| crystal | system | method | mean Bader charge of Ba [e] | mean Bader charge of Hf [e] | mean Bader charge of O [e] |
|---|---|---|---|---|---|
| Ba:HfO2 in the antipolar Pbca phase, 3.12 cation% Ba, with compensating V_O on 1.56% of O sites | ε_xx = ε_yy = +2% referred to the polar phase's (111) plane, this phase's own lowest-energy orientation, one SQS realization, Hf31BaO63 | r²SCAN+rVV10 | 1.54 | 2.73 | -1.37 |